Computed values

Formula, Space group, System, Functional, Result
tetragonal Nb6WBi, No. 139, -, r2SCAN meta-GGA, mass per unit volume 10.75 g/cc; signed distance to the hull of all other phases (positive above) 112 meV per atom; atomization energy per atom 6.03 eV per atom; total density of states (TDOS) at E_F 0.60 per eV per atom
tetragonal NiAl3Ge3, No. 129, -, r2SCAN meta-GGA, mass per unit volume 4.96 g/cc; signed distance to the hull of all other phases (positive above) 209 meV per atom; atomization energy per atom 3.89 eV per atom; total density of states (TDOS) at E_F 0.20 per eV per atom
tetragonal ScAg3GaBi3, No. 129, -, r2SCAN+rVV10, mass per unit volume 9.68 g/cc; signed distance to the hull of all other phases (positive above) 70 meV per atom; atomization energy per atom 3.21 eV per atom; total density of states (TDOS) at E_F 0.41 per eV per atom
tetragonal Li3Co5Pt8, No. 123, -, r2SCAN meta-GGA, mass per unit volume 14.57 g/cc; signed distance to the hull of all other phases (positive above) 64 meV per atom; atomization energy per atom 4.91 eV per atom; total density of states (TDOS) at E_F 0.56 per eV per atom
tetragonal Ba2Mn2OSe2F2, No. 139, -, r2SCAN meta-GGA, mass per unit volume 5.54 g/cc; signed distance to the hull of all other phases (positive above) -12 meV per atom; atomization energy per atom 4.82 eV per atom
SrMnWO6, P-31c, -, r2SCAN+U, mass per unit volume 5.84 g/cc; signed distance to the hull of all other phases (positive above) 38 meV per atom
trigonal BiScO2, No. 147, -, r2SCAN+rVV10, mass per unit volume 7.02 g/cc; signed distance to the hull of all other phases (positive above) 92 meV per atom; atomization energy per atom 5.75 eV per atom; total density of states (TDOS) at E_F 0.08 per eV per atom
orthorhombic YSc2Ge, No. 62, without spin polarization, r2SCAN meta-GGA, mass per unit volume 4.32 g/cc; atomization energy per atom 4.57 eV per atom; total density of states (TDOS) at E_F 1.227 per eV per atom
W3Co2Al, P4/mmm, -, r2SCAN meta-GGA, mass per unit volume 13.76 g/cc; atomization energy per atom 6.19 eV per atom; total density of states (TDOS) at E_F 0.259 per eV per atom
monoclinic IrTaO5, No. 14, -, r2SCAN+rVV10, mass per unit volume 9.66 g/cc; signed distance to the hull of all other phases (positive above) 51 meV per atom; atomization energy per atom 6.25 eV per atom; total density of states (TDOS) at E_F 0.21 per eV per atom
hexagonal WMo2N3, No. 189, -, r2SCAN meta-GGA, mass per unit volume 11.43 g/cc; signed distance to the hull of all other phases (positive above) 194 meV per atom; atomization energy per atom 5.94 eV per atom; total density of states (TDOS) at E_F 0.51 per eV per atom
monoclinic LuZn3WN5, No. 4, -, r2SCAN meta-GGA, mass per unit volume 8.01 g/cc; atomization energy per atom 4.75 eV per atom
Fe4O5, Cmcm, -, r2SCAN+U, mass per unit volume 5.58 g/cc; signed distance to the hull of all other phases (positive above) 68 meV per atom
MgFeAl2, Cmcm, -, r2SCAN meta-GGA, mass per unit volume 3.45 g/cc; signed distance to the hull of all other phases (positive above) 181 meV per atom; atomization energy per atom 3.40 eV per atom; total density of states (TDOS) at E_F 0.43 per eV per atom
tetragonal V2FeC2, No. 139, -, r2SCAN meta-GGA, mass per unit volume 6.10 g/cc; signed distance to the hull of all other phases (positive above) 102 meV per atom; atomization energy per atom 6.23 eV per atom; total density of states (TDOS) at E_F 0.53 per eV per atom
tetragonal SrMn2Co2Ge3, No. 99, -, r2SCAN meta-GGA, mass per unit volume 6.33 g/cc; signed distance to the hull of all other phases (positive above) 184 meV per atom; atomization energy per atom 3.89 eV per atom; total density of states (TDOS) at E_F 0.58 per eV per atom